Simulation summary

r2SCAN run on AlAg5 [P-62m, hexagonal] finished: formation energy = -0.03 eV atom⁻¹
WC run on CoFe2 [Cmmm, orthorhombic] (remark: doubtful: it includes the strain energy of another functional's geometry) finished: formation energy = -0.05 eV atom⁻¹
r2SCAN run on Sn2PbCd3S6 [Pm, monoclinic] finished: formation energy = -0.61 eV atom⁻¹
PBEsol run on NiPd4 [I4/mmm, tetragonal], ε_[110] = +1%, uniaxial finished: magnetic moment = 0.41 μB/atom